HSE06 on r²SCAN+rVV10 geometries predicts that polar orthorhombic (Pca21) ZrO2 with Sr on 6.25% of the cation sites and compensating vacancies on 3.12% of the O sites, with the dopants filling adjacent cation planes in turn, normal to the polar phase's b axis (stress-free, Zr30Sr2O62 cell, uniform polarization reversal through the tetragonal structure) (remark: not checked against measurements; the tetragonal structure is distorted; the reversed state isn't stable) has a barrier to reach the tetragonal phase of 34.9 meV per formula unit.
HSE06 on r²SCAN+rVV10 geometries predicts that Y,Ti-codoped polar orthorhombic (Pca2_1) Hf<sub>0.5</sub>Zr<sub>0.5</sub>O<sub>2</sub> with Y on 12.5% and Ti on 6.25% of the cation sites and compensating vacancies on 3.12% of the O sites (no applied stress, one quasirandom Hf<sub>13</sub>Zr<sub>13</sub>Y<sub>4</sub>Ti<sub>2</sub>O<sub>62</sub> supercell, single-domain homogeneous reversal by way of the T phase (P4_2/nmc)) (remark: not checked against measurements; the reversed state isn't stable) has a barrier to reach the tetragonal phase of 31.4 meV per formula unit.
r²SCAN+rVV10 predicts that polar orthorhombic (Pca21) ZrO<sub>2</sub> with Ba on 3.12% of the cation sites and compensating vacancies on 1.56% of the O sites (no applied stress, one quasirandom Zr<sub>31</sub>BaO<sub>63</sub> supercell, single-domain homogeneous reversal by way of the T phase (P4_2/nmc)) (remark: not checked against measurements; the reversed state isn't stable) has a barrier to reach the tetragonal phase of 35.5 meV per formula unit.
r²SCAN+rVV10 predicts that polar orthorhombic (Pca21) ZrO<sub>2</sub> with Ba on 9.38% of the cation sites and compensating vacancies on 4.69% of the O sites (no applied stress, one quasirandom Zr<sub>29</sub>Ba<sub>3</sub>O<sub>61</sub> supercell, single-domain homogeneous reversal by way of the T phase (P4_2/nmc)) (remark: not checked against measurements; the polar phase is strongly distorted; the tetragonal structure is distorted; the reversed state isn't stable) has a barrier to reach the tetragonal phase of 7.7 meV per formula unit.
HSE06 on r²SCAN+rVV10 geometries predicts that Si-doped Pca21 ZrO<sub>2</sub>, 12.5% of cation sites, with (100)-layered dopants occupying adjacent cation planes in sequence (zero stress, Zr<sub>28</sub>Si<sub>4</sub>O<sub>64</sub> supercell, homogeneous polarization switching via the tetragonal phase) (remark: not checked against measurements; the tetragonal structure is distorted; the reversed state isn't stable) has a barrier to reach the tetragonal phase of 12.0 meV per formula unit.
r²SCAN+rVV10 predicts that Y,Gd-codoped polar orthorhombic (Pca2_1) ZrO<sub>2</sub> with Y on 6.25% and Gd on 6.25% of the cation sites and compensating vacancies on 3.12% of the O sites (no applied stress, one quasirandom Zr<sub>28</sub>Y<sub>2</sub>Gd<sub>2</sub>O<sub>62</sub> supercell, single-domain homogeneous reversal by way of the T phase (P4_2/nmc)) (remark: not checked against measurements; a more distorted form of the stress-free polar phase is lower; the reversed state isn't stable) has a barrier to reach the tetragonal phase of 4.7 meV per formula unit.
HSE06 on r²SCAN+rVV10 geometries gives polar orthorhombic (Pca21) HfO2 with In on 18.8% of the cation sites and compensating vacancies on 4.69% of the O sites (stress-free, one quasi-random Hf26In6O61 cell, uniform polarization reversal through the tetragonal structure) (remark: not checked against measurements; the tetragonal structure is distorted; the reversed state isn't stable) a barrier to reach the tetragonal phase of 19.2 meV per formula unit.
HSE06 on r²SCAN+rVV10 geometries predicts that polar orthorhombic (Pca21) ZrO<sub>2</sub> with Ba on 3.12% of the cation sites and compensating vacancies on 1.56% of the O sites (+2% biaxially strained (111) film, disorder represented by a single Zr<sub>31</sub>BaO<sub>63</sub> SQS, concerted polarization flip along the tetragonal pathway) (remark: not checked against measurements; the reversed state isn't stable) has a barrier to reach the tetragonal phase of 21.7 meV per formula unit.
HSE06 on r²SCAN+rVV10 geometries predicts that polar orthorhombic (Pca21) ZrO<sub>2</sub> with Al on 6.25% of the cation sites and compensating vacancies on 1.56% of the O sites (no applied stress, one quasirandom Zr<sub>30</sub>Al<sub>2</sub>O<sub>63</sub> supercell, single-domain homogeneous reversal by way of the T phase (P4_2/nmc)) (remark: not checked against measurements; the reversed state isn't stable) has a barrier to reach the tetragonal phase of 11.4 meV per formula unit.
HSE06 on r²SCAN+rVV10 geometries predicts that vacancy-compensated 12.5 cation% Y-doped ZrO<sub>2</sub> in the polar Pca21 structure (3.12% of O sites vacant, dopants grouped on neighbouring cation sites) (zero stress, Zr<sub>28</sub>Y<sub>4</sub>O<sub>62</sub> supercell, homogeneous polarization switching via the tetragonal phase) (remark: not checked against measurements; the polar phase is strongly distorted; the reversed state isn't stable) has a barrier to reach the tetragonal phase of 15.3 meV per formula unit.
r²SCAN+rVV10 predicts that polar orthorhombic (Pca21) Hf0.5Zr0.5O2 with Sm on 12.5% of the cation sites and compensating vacancies on 3.12% of the O sites (stress-free, one quasi-random Hf14Zr14Sm4O62 cell, uniform polarization reversal through the tetragonal structure) (remark: not checked against measurements; the polar phase is strongly distorted; the tetragonal structure is distorted; the reversed state isn't stable) has a barrier to reach the tetragonal phase of 10.1 meV per formula unit.
r²SCAN+rVV10 predicts that polar orthorhombic (Pca21) Hf<sub>0.5</sub>Zr<sub>0.5</sub>O<sub>2</sub> with Ba on 6.25% of the cation sites and compensating vacancies on 3.12% of the O sites (no applied stress, one quasirandom Hf<sub>15</sub>Zr<sub>15</sub>Ba<sub>2</sub>O<sub>62</sub> supercell, single-domain homogeneous reversal by way of the T phase (P4_2/nmc)) (remark: not checked against measurements; the tetragonal structure is distorted; the reversed state isn't stable) has a barrier to reach the tetragonal phase of 43.0 meV per formula unit.
HSE06 on r²SCAN+rVV10 geometries predicts that polar orthorhombic (Pca21) Hf<sub>0.5</sub>Zr<sub>0.5</sub>O<sub>2</sub> with Y on 12.5% of the cation sites and compensating vacancies on 3.12% of the O sites (no applied stress, one quasirandom Hf<sub>14</sub>Zr<sub>14</sub>Y<sub>4</sub>O<sub>62</sub> supercell, single-domain homogeneous reversal by way of the T phase (P4_2/nmc)) (remark: not checked against measurements; the reversed state isn't stable) has a barrier to reach the tetragonal phase of 20.6 meV per formula unit.
HSE06 on r²SCAN+rVV10 geometries gives polar orthorhombic ZrO<sub>2</sub> with both Sn substitution (3.12% of cation sites) and uncompensated O-site vacancies (3.12% of O sites) (no applied stress, one quasirandom Zr<sub>31</sub>SnO<sub>62</sub> supercell, single-domain homogeneous reversal by way of the T phase (P4_2/nmc)) (remark: not checked against measurements; the reversed state isn't stable) a barrier to reach the tetragonal phase of 24.0 meV per formula unit.
r²SCAN+rVV10 gives polar orthorhombic (Pca21) Hf0.5Zr0.5O2 with La on 12.5% of the cation sites, Ti on 6.25% of the cation sites and compensating vacancies on 3.12% of the O sites (stress-free, one quasi-random Hf13Zr13La4Ti2O62 cell, uniform polarization reversal through the tetragonal structure) (remark: not checked against measurements; the tetragonal structure is distorted; the reversed state isn't stable) a barrier to reach the tetragonal phase of 30.8 meV per formula unit.
HSE06 on r²SCAN+rVV10 geometries predicts that polar orthorhombic (Pca21) ZrO<sub>2</sub> with Al on 6.25% of the cation sites and compensating vacancies on 1.56% of the O sites (+1% biaxially strained (111) film, disorder represented by a single Zr<sub>30</sub>Al<sub>2</sub>O<sub>63</sub> SQS, concerted polarization flip along the tetragonal pathway) (remark: not checked against measurements; the reversed state isn't stable) has a barrier to reach the tetragonal phase of 15.3 meV per formula unit.
HSE06 on r²SCAN+rVV10 geometries predicts that polar orthorhombic (Pca21) ZrO2 with Sr on 6.25% of the cation sites and compensating vacancies on 3.12% of the O sites (stress-free, one quasi-random Zr30Sr2O62 cell, uniform polarization reversal through the tetragonal structure) (remark: not checked against measurements; the tetragonal structure is distorted; the reversed state isn't stable) has a barrier to reach the tetragonal phase of 22.7 meV per formula unit.
HSE06 on r²SCAN+rVV10 geometries gives polar orthorhombic (Pca21) ZrO2 with Si on 6.25% of the cation sites and uncompensated vacancies on 3.12% of the O sites (stress-free, one quasi-random Zr30Si2O62 cell, uniform polarization reversal through the tetragonal structure) (remark: not checked against measurements; the reversed state isn't stable) a barrier to reach the tetragonal phase of 12.2 meV per formula unit.
r²SCAN+rVV10 predicts that polar orthorhombic (Pca21) Hf<sub>0.5</sub>Zr<sub>0.5</sub>O<sub>2</sub> with Mn on 9.38% of the cation sites and compensating vacancies on 4.69% of the O sites (no applied stress, one quasirandom Zr<sub>15</sub>Hf<sub>14</sub>Mn<sub>3</sub>O<sub>61</sub> supercell, single-domain homogeneous reversal by way of the T phase (P4_2/nmc)) (remark: not checked against measurements; the tetragonal structure is distorted; the reversed state isn't stable) has a barrier to reach the tetragonal phase of 12.8 meV per formula unit.
r²SCAN+rVV10 predicts that polar orthorhombic (Pca21) ZrO<sub>2</sub> with Al on 12.5% of the cation sites and compensating vacancies on 3.12% of the O sites (no applied stress, one quasirandom Zr<sub>28</sub>Al<sub>4</sub>O<sub>62</sub> supercell, single-domain homogeneous reversal by way of the T phase (P4_2/nmc)) (remark: not checked against measurements; the polar phase is strongly distorted; the reversed state isn't stable) has a barrier to reach the tetragonal phase of 8.2 meV per formula unit.
r²SCAN+rVV10 gives vacancy-compensated 12.5 cation% La-doped ZrO<sub>2</sub> in the polar Pca21 structure (3.12% of O sites vacant, dopants grouped on neighbouring cation sites) (zero stress, Zr<sub>28</sub>La<sub>4</sub>O<sub>62</sub> supercell, homogeneous polarization switching via the tetragonal phase) (remark: not checked against measurements; the polar phase is strongly distorted; the tetragonal structure is distorted; the reversed state isn't stable) a barrier to reach the tetragonal phase of 7.3 meV per formula unit.
r²SCAN+rVV10 gives polar orthorhombic Hf<sub>0.5</sub>Zr<sub>0.5</sub>O<sub>2</sub> (space group Pca2_1) with 12.5% of the cations replaced by Al and 12.5% by Nb (no applied stress, one quasirandom Hf<sub>12</sub>Zr<sub>12</sub>Al<sub>4</sub>Nb<sub>4</sub>O<sub>64</sub> supercell, single-domain homogeneous reversal by way of the T phase (P4_2/nmc)) (remark: not checked against measurements; the tetragonal structure is distorted; the reversed state isn't stable) a barrier to reach the tetragonal phase of 14.0 meV per formula unit.
HSE06 on r²SCAN+rVV10 geometries gives Gd,Ti-codoped polar orthorhombic (Pca2_1) ZrO<sub>2</sub> with Gd on 12.5% and Ti on 6.25% of the cation sites and compensating vacancies on 3.12% of the O sites (no applied stress, one quasirandom Zr<sub>26</sub>Gd<sub>4</sub>Ti<sub>2</sub>O<sub>62</sub> supercell, single-domain homogeneous reversal by way of the T phase (P4_2/nmc)) (remark: not checked against measurements; the polar phase is strongly distorted; the tetragonal structure is distorted; the reversed state isn't stable) a barrier to reach the tetragonal phase of 26.0 meV per formula unit.
r²SCAN+rVV10 gives polar o-ZrO<sub>2</sub> with 6.25% of the cations replaced by Si (-2% biaxially strained (111) film, disorder represented by a single Zr<sub>30</sub>Si<sub>2</sub>O<sub>64</sub> SQS, concerted polarization flip along the tetragonal pathway) (remark: not checked against measurements; the polar phase is strongly distorted; the reversed state isn't stable) a barrier to reach the tetragonal phase of 1.2 meV per formula unit.